Computed values

r²SCAN predicts that Au₂BaCaIn₂ (0001) (space group P3̄m1) (terminated by a half-occupied layer of Ba over AuIn) has a surface energy of 0.68 J/m².

HSE gives Al on Zn's site next to P on Te's site in ZnTe (space group F-43m) a binding energy (positive if they attract) (Fermi level at the valence band's top) of 0.61 eV, a binding energy (positive if they attract) (Fermi level at mid-gap) of 0.61 eV, a binding energy (positive if they attract) (Fermi level at the conduction band's bottom) of 0.61 eV and a binding energy (positive if they attract) (between neutral defects) of 2.85 eV.